Computed values

Formula	Method	Electric dipole magnitude [D]
gaseous W(CH3O)2Cl4	ωB97X-D3(BJ)	1.73